First-principles data

* cubic Cu2ZrY [Fm-3m]: PBEsol+SOC (remark: doubtful) net moment 0.00 μB per atom
* tetragonal GaRh6Mo [P4/mmm]: DFT-PBEsol bulk modulus 274 GPa
* orthorhombic Ag3Cd2 [Immm]: optB88-vdW lowest optical phonon at the zone centre (negative if imaginary) 55.98 cm⁻¹
* tetragonal SnInCu [P4/nmm]: r2SCAN+rVV10 energy of formation -0.02 eV per atom
* Zn4SSeTe2 [P3m1]: DFT-PBEsol hole mass (harmonic mean over directions) 0.230 m_e, shear modulus (Hill average) 25.87 GPa, Young's modulus (Hill average) 67.54 GPa, elastic constant C11 93.43 GPa, elastic constant C12 42.04 GPa
* cubic PdTa3 [Pm-3n]: DFT (r2SCAN) density of states within about 0.2 eV of the Fermi level 1.004 states/eV per atom, shear modulus (Hill average) 94.67 GPa, Young's modulus (Hill average) 248.4 GPa, elastic constant C11 425.1 GPa, elastic constant C12 118.1 GPa, elastic constant C44 67.77 GPa
* monoclinic H2SO4 (sulfuric acid) [C2/c], under 1.5 GPa pressure: DFT (LDA) lowest optical phonon at the zone centre (negative if imaginary) 50.96 cm⁻¹
* monoclinic Ga2In2S5Se [C2], uniaxial strain ε = -4.5% along [100]: MACE-MPA-0 (machine-learned potential) (remark: without LO-TO splitting) top optical phonon 330 cm⁻¹
* tetragonal Y4Lu [I4/m]: DFT (r2SCAN) resistivity from phonons at 300 K (in the basal plane) 79.38 μΩ cm, resistivity from phonons at 300 K (along c) 64.12 μΩ cm, electron-phonon coupling constant λ 0.778, electrons' mean free path at 300 K 1.791 nm
* tetragonal GaMnGe [P4/nmm]: HSE12s (remark: doubtful) lowest optical phonon at the zone centre (negative if imaginary) 68.42 cm⁻¹
* davemaoite (calcium metasilicate) [Pm-3m], biaxial ε_∥ = +4.5%, (110) plane: DFT (r2SCAN) lowest optical phonon at the zone centre (negative if imaginary) 129.5 cm⁻¹, mean electronic relative permittivity 3.609, long-wavelength refractive index (mean over directions) 1.900 [observed: unstrained CaSiO3 (phase not stated): refractive index = 1.62]
* trigonal TiZrAs2 [P-3m1]: DFT-PBEsol elastic constant C33 196.8 GPa, elastic constant C44 36.67 GPa, Poisson's ratio (Hill average) 0.345, longitudinal speed of sound in a polycrystal 5.261 km/s, transverse speed of sound in a polycrystal 2.557 km/s, elastic Debye temperature 323.8 K
* cubic HfAg3NaS4 [P-43m]: hybrid DFT (HSE06) calculated band gap 2.42 eV
* monoclinic Au6Fr2Se3S [Cm]: PET-MAD-S 1.6+D3(BJ) (machine-learned potential) (remark: doubtful: it relaxed to a cell whose proportions differ from the given one's by over 8%) energy of formation -0.48 eV per atom
* orthorhombic CoLaSi2 [Cmcm]: SevenNet-0 (machine-learned potential) energy of formation -0.76 eV per atom
* tetragonal Cu2CaP [I-4m2]: hybrid DFT (HSE06) density of states within about 0.2 eV of the Fermi level 0.446 states/eV per atom, mean Fermi velocity 4.417 10⁵ m/s
* rhombohedral Al3GaSb3As [R3m]: DFT-PBEsol (remark: without LO-TO splitting) top optical phonon 351 cm⁻¹
* Zr2WSi6 [C222]: DFT (r2SCAN) density of states within about 0.2 eV of the Fermi level 0.224 states/eV per atom
* Nb4Se3S [P-6m2], at 15 GPa: HSE12s+SOC (remark: doubtful: the average over energy may be far from the value at the Fermi level itself, and can even change the other way) density of states within about 0.2 eV of the Fermi level 0.406 states/eV per atom
* BeOsPb [I4mm]: PET-OMat-S (machine-learned potential) (remark: without LO-TO splitting) top optical phonon 449 cm⁻¹
* TaVWRu [P4mm], -1.5% uniaxial strain along [110]: r2SCAN+D3(BJ) density of states within about 0.2 eV of the Fermi level 0.416 states/eV per atom, mean Fermi velocity 3.653 10⁵ m/s, energy relative to the unstrained cell 2.996 meV/atom, uniaxial stress, positive in tension -4.229 GPa
* tetragonal Ru2MoNb3 [P4/mmm]: TM volume 16.0 Å³ per atom
* tetragonal K2Cs2OCl2 [I4/mmm]: SevenNet-l3i5 (machine-learned potential) lowest optical phonon at the zone centre (negative if imaginary) 44.02 cm⁻¹
* tetragonal Bi2O2Se (bismuth oxyselenide) [I4/mmm], under +1.2% shear between [100] and [001]: optB88-vdW energy relative to the unstrained cell 0.156 meV/atom, shear stress 0.261 GPa